DFT results

When the reaction F* + H* → HF(g) (recombinative desorption) at neighbouring atoms of two dimers in one row (Ge-F and Ge-H) on H/Si(001)-(2×1), H-covered everywhere but the reaction site (cell cross-section 2.36 nm² parallel to the surface) is calculated with transition-state theory on HSE06-D3(BJ)//r2SCAN+rVV10 with a CCSD(T) cluster correction (remark: r2SCAN+rVV10 missed its lab check on barriers; a state with two lone dangling bonds may have a lower, spin-polarized form; the products lie above the transition state), the decadic logarithm of the kinetic constant for passing over the barrier, k in s⁻¹, at 400 °C is -2.2, the decadic logarithm of the kinetic constant for passing over the barrier, k in s⁻¹, at 600 °C is 1.3, the decadic logarithm of the kinetic constant for passing over the barrier, k in s⁻¹, at 800 °C is 3.5 and the decadic logarithm of the kinetic constant for passing over the barrier, k in s⁻¹, at 1000 °C is 5.0.